TbMg3 [Fm-3m]
functional: r2SCAN
σ_abs/V for a small spherical nanoparticle in water at λ = 400–700 nm: 18 μm²/μm³
σ_abs/V for a small spherical nanoparticle in water at λ = 700–1350 nm: 4.8 μm²/μm³

Mg₂HfTa₃N₆ [C2/m, #12]
functional: r2SCAN
DOS(EF) (with SOC): 0.25 per eV per atom
cohesive energy per atom with spin-orbit coupling (SOC): 6.44 eV/atom